Calculated properties

At the r2SCAN+rVV10 level, polar orthorhombic (Pca21) HfO2 with Er on 6.25% of the cation sites and compensating vacancies on 1.56% of the O sites (clamped to the polar phase's (111) plane at 0% biaxial strain, in its own lowest orientation, one quasi-random Hf30Er2O63 cell) (remark: not checked against measurements) shows a pseudocubic lattice parameter, shortest axis of 5.033 Å, an intermediate pseudocubic lattice constant of 5.077 Å and a long-axis lattice parameter of the pseudocubic cell of 5.239 Å. At the DFT (PBEsol) level, a Nb adatom on W(100) (remark: the same calculation in r2SCAN+rVV10 missed its lab check on metal adatoms) shows an E_ad, free-atom reference (negative for exothermic adsorption) of -8.105 eV. At the r2SCAN meta-GGA level, Ge on Y's site next to Si on Y's site in cubic Y2O3 [Ia-3] (in its lowest form at each charge) (remark: not checked against measurements) shows a lowest principal value of the elastic dipole tensor for q = -2, E_F = E_VBM (positive = expansive) of -2.8 eV, an intermediate principal value of the elastic dipole tensor (positive = expansive) for charge state -2, Fermi level at the VBM of 0.7 eV and a most positive principal value of the elastic dipole tensor for charge state -2, Fermi level pinned at the VBM (positive for an expansive defect) of 13.9 eV. According to transition-state theory on rev-vdW-DF2//r2SCAN+rVV10, the reaction In(CH3)3(g) + NH2* → NH(In(CH3)2)* + CH4(g) (exchange with a surface group; the two bonds swap partners) at a surface In atom on otherwise H-terminated InN(0001) (H on three top atoms in four, a neighbouring In bears H, 1.30 nm² cell) (remark: not checked against measurements; a lower path may exist; the surface rearranged as it relaxed) has a log10 k (s⁻¹) for barrier crossing from the adsorbed state, 400 °C of 4.4, a log10 k (s⁻¹) for barrier crossing from the adsorbed state, 550 °C of 5.8 and a log10 k (s⁻¹) for barrier crossing from the adsorbed state, 700 °C of 6.8. According to r2SCAN on r2SCAN+rVV10 geometries, the reaction Si-N + H2 → Si-H + H-N of one molecule with one Si-N bond in non-crystalline Hf2Si2O5N2 (mean over 3 typical bonds) (remark: the same calculation in r2SCAN+rVV10 missed its lab check on reaction energies; a learned potential made the glass; the search is unsure in glasses with a metal; many such bonds gave no path; at some sites the attacked bond doesn't fully break) has a product-state energy with the free molecule plus empty glass as the zero of energy (negative = more stable) of 1.47 eV. At the r2SCAN-D4/SMD//B3LYP-D4 level, the wet-etch step in which HCl in water breaks the In-N bond of the InN cluster model In(OH)2(H2O)-NH2 (3 further explicit waters, etchant at 1 mol/L, its parts already together, a path on which the metal first binds the new group) (remark: this method missed its lab check; includes the metal's uptake of water; the metal may hold too few waters) shows a relative Gibbs energy of the pre-reactive complex (25 °C, separated reactants as zero) of -61.9 kJ mol⁻¹, a Gibbs free energy of the first transition state (In-Cl bond formation) relative to the separated reactants at 25 °C of -43.2 kJ mol⁻¹, a free energy at 25 °C of the intermediate with the bond unbroken and a new non-aqua ligand on the metal centre, relative to the isolated reactants of -84.2 kJ mol⁻¹, a Gibbs free energy of TS2 (In–N bond cleavage) relative to the separated reactants at 25 °C of -32.5 kJ mol⁻¹ and a relative free energy of the product complex (PC) at 25 °C, with the sum of the isolated reactants set to zero of -61.8 kJ mol⁻¹. According to r2SCAN meta-GGA, a pair made of a substitutional Pt atom and an interstitial O atom in silicon (in its lowest form at each charge) has an Ω_rel at q = 0 of 9.8 Å³, a (dE_f/dε_∥)_min over orientations, (001) biaxial strain, tension positive, q = 0 of -140 meV/%, a maximum dE_f/dε over defect orientations for biaxial tensile strain in the (001) plane, charge state 0 of 55 meV/%, a minimum ∂E_form/∂ε over orientations, uniaxial tension along [110] with lateral relaxation, charge state 0 of -145 meV/% and a strain sensitivity of the defect formation energy under [110] uniaxial tensile stress, signed maximum over orientations (q = 0) of 81 meV/%. According to r2SCAN meta-GGA, a pair made of a vanadium atom occupying a Si lattice site and a missing C atom in 4H-silicon carbide (on the hexagonal site of C and the hexagonal site of Si, net spin 2 μB at charge +1 and 1 μB at charge 0) (remark: the spin is unsure; such energies were too low in their lab check) has a vertical PL energy, conduction band electron captured by the defect at q = +1 of 1.09 eV, an E_abs for electron photoemission to the conduction band from q = 0 (vertical) of 2.02 eV, a vertical emission energy for recombination of a valence band hole with the defect in charge state 0 of 0.59 eV and an E_opt (vertical), hole photoionization to the valence band from charge +1 of 1.52 eV. At the r2SCAN meta-GGA level, interstitial P in zinc-blende GaP [F-43m] (charge -1, C2 symmetry, local vibrational mode: the highest of 4 found about its light atoms, mainly a stretch of P-P) shows a squared amplitude of the mode's normalized mass-weighted eigenvector on one P atom 2.12 Å from the defect's P of 0.48, a proportion of the vibrational mode's kinetic energy localised on the phosphorus of the defect of 0.48 and a tilt of the defect P atom's oscillation direction away from ⟨110⟩ of 21 deg. At the TASK on r2SCAN geometries level, 4H-SiC (P63mc) doped with 7.6×10²⁰ cm⁻³ In (1.56% of the Si sublattice) (periodic array of neutral dopants, site beside 4 C (hexagonal), at the undoped r2SCAN lattice, site symmetry 3m, no spin-orbit coupling) (remark: not checked against measurements; another form is close in energy, and other methods may prefer it; its carriers are neither clearly free nor bound; the valence band edge is ill-defined) shows a computed mean energy of the minority-spin in-gap impurity band above the valence band maximum of 0.06 eV, a computed lowest energy of the in-gap impurity band in the minority-spin channel with respect to the valence band edge of -0.03 eV, a computed in-gap IB maximum, E_max − E_v (minority spin) of 0.18 eV, an occupancy of the minority-spin in-gap impurity band of 49 %, an In character of the minority-spin in-gap impurity band of 10 % and a fraction of the minority-spin in-gap impurity band localized on the nearest neighbors of In of 25 %. According to r2SCAN meta-GGA, Y,Ta-codoped polar orthorhombic HfO2 (Pca2₁) with 6.25% Y and 6.25% Ta on the cation sites (clamped to the polar phase's (001) plane at 0% biaxial strain, in its own lowest orientation, one quasi-random Hf28Y2Ta2O64 cell) (remark: not checked against measurements) has an energy relative to the polar o-phase (Pca2_1) film of 0.0 meV per formula unit. At the r2SCAN+rVV10 on rescaled r2SCAN geometries level, interstitial C in Ru2Al3 [I4/mmm] (most stable site, C next to 2 Al and 4 Ru, C taken from CH4 with release of H2) (remark: not checked against measurements) shows a solution energy E_sol excluding zero-point energy of 2.98 eV and a dissolution energy with r2SCAN zero-point correction of 2.43 eV. At the HSE06 on r2SCAN geometries level, a Zn atom (bonded to 5 O; 2.85 Å from the defect) at interstitial H (charge -1; as a hydroxyl; nearest metals Zn at 2.5 Å, Zn at 2.8 Å, In at 2.8 Å, In at 2.8 Å and Zn at 2.8 Å) in amorphous In-Ga-Zn oxide (In:Ga:Zn = 5:1:3) (remark: such values missed their lab check; a learned potential made the glass; it may ionize in a larger cell; metals trap two of the electrons, and in HSE06 such forms are almost never as stable as charge +1; includes a lasting rearrangement of the glass) shows an electric quadrupole interaction constant C_Q(⁶⁷Zn) of 17.6 MHz. At the r2SCAN molecular dynamics level, the recoil ejection of O from the surface of H-terminated Si0.5Ge0.5(100)-(2×1), one H per dimer atom, with added O at 6.5 nm⁻² (kick along the outward normal to the O atom, which has 2 O-Si bonds to the surface and lies 1.21 Å below the highest atom, 1.22 nm² cell at 0 K, one trajectory after a recoil of 12.02 eV) shows a net upward shift of the oxygen atom 4.59 fs into the trajectory of 0.54 Å, a net upward shift of the oxygen atom 9.86 fs into the trajectory of 1.07 Å, a net upward shift of the oxygen atom 15.27 fs into the trajectory of 1.51 Å, a net upward shift of the oxygen atom 23.46 fs into the trajectory of 2.02 Å, a net upward shift of the oxygen atom 34.49 fs into the trajectory of 2.54 Å and a net upward shift of the oxygen atom 50.24 fs into the trajectory of 3.04 Å. At the r2SCAN+rVV10 level, the removal of one surface atom as Au(g) on initially bare Au(100), after adsorbing 0.7 I per nm² (1.34 nm² cell) (remark: not checked against measurements; an upper bound) shows a removal energy of the most easily removed site found, with surface species providing any ligands of 4.05 eV. At the r2SCAN+rVV10 level, the band of the Si-N stretch of NH2 bonded to Si (3 modes per cell) at the reacting site before the step N-H* + HfCp(NMe2)3 → N-Hf(C5H5)(NMe2)2* + HNMe2 on (0001) face of beta-Si3N4 carrying 6.0 NH2 sites and 6.0 NH sites per nm² (1.5 nm² cell) shows an average length of the stretching bonds of 1.728 Å and a Cartesian spring constant between the bonded atoms along the internuclear axis of 20.2 eV/Å². At the HSE06 hybrid DFT level, a Fe atom occupying a Zn lattice site in sphalerite (zinc sulfide) (remark: this method missed its lab check) shows a max. stable charge state q of 1 e and a lowest stable net charge of -1 e. At the DLPNO-CCSD(T)/CBS//B3LYP-D4 plus ωB97M-V/SMD solvation level, aqueous-phase scission of the silicon–nitrogen bond in SiF3-NHBH2 (a molecular model for SiBN) by the F⁻ ion (3 further explicit waters, etchant at 1 mol/L, associative path) (remark: this method missed its lab check; no saddle was found, so a constrained structure stands in for it) shows a Gibbs free energy of the first transition state (Si-F bond formation) relative to the separated reactants at 25 °C of 23.9 kJ mol⁻¹. According to CCSD(T) with measured sublimation enthalpies, the reaction MoI4(g) + 4 BH3(g) → Mo(s) + 4 BH2I(g) + 2 H2(g) has a ΔH_298K for the reaction of -2.55 eV. At the r2SCAN meta-GGA level, diffusion of the pair of substitutional Sn and a vacancy on Al sites along the (211) twin boundary in θ-CuAl2 (remark: not checked against measurements) shows a defect segregation energy, E_seg, from the CuAl2 bulk to the boundary (negative for attraction) of -0.77 eV. According to ωB97M-V//ωB97X-D3(BJ), the gas-phase ion-pair formation e⁻ + LaEt2(NH2) → LaEt2⁺ + NH2⁻ + e⁻ (remark: not checked against measurements) has a thermodynamic threshold energy at 0 K of 8.06 eV. According to HSE06 hybrid DFT, a pair made of a B atom occupying an Al lattice site and the N self-interstitial in aluminum nitride (charge +1, spin 1, about Cs symmetry, nucleus: Al with 4 N at 1.87 to 1.90 Å, 4.2 Å from the atom with the most spin, mean of 2 alike) (remark: the ground state is unsure; the isotropic part lacks core polarization) has an a_iso(²⁷Al) of 6.79 MHz and a b(²⁷Al) = (A_∥ − A_iso)/2 of 0.87 MHz. At the DD-PBE0 on HSE06 geometries level, C on O's site next to Sc on Hf's site in monoclinic HfO2 [P21/c] (charge +1, spin 1, on the O site with 3 Hf at a mean 2.08 Å, about C1 symmetry, nucleus: Hf with 6 O at 2.04 to 2.27 Å and 1 C at 2.46 Å, 2.46 Å from the atom with the most spin) (remark: the ground state is unsure; the isotropic part lacks core polarization) shows a ¹⁷⁷Hf isotropic hyperfine parameter a_iso of 49.9 MHz and a ¹⁷⁷Hf dipolar HFC A_dip (A∥ = A_iso + 2A_dip) of 4.80 MHz. According to ωB97X-D3(BJ), gas-phase Al(CH3CH(CH3)O)(CH3)F + HF → Al(CH3CH(CH3)O)F2 + CH4 has an entropy of reaction at 298 K and 1 bar of -9.2 J/(mol K) and a change in zero-point energy on reaction of 6.2 kJ mol⁻¹.